Calculated properties

We ran DFT-r2SCAN on GaBF4 (space group I-42m) (remark: has imaginary modes; without LO-TO splitting) and found that its maximum zone-center phonon frequency (no LO-TO splitting) is 1025 cm^-1.
When positive charge carriers (holes) in rhombohedral B6 O18 Pb8 Zn1 (space group R3̄, No. 148) is calculated with r²SCAN+SOC, the maximum power factor per unit relaxation time (PF/τ) at 300 K is 7.0 ×10¹⁰ W/(m K² s), the maximum power factor per unit relaxation time (PF/τ) at 600 K is 9.7 ×10¹⁰ W/(m K² s) and the maximum power factor per unit relaxation time (PF/τ) at 900 K is 10 ×10¹⁰ W/(m K² s).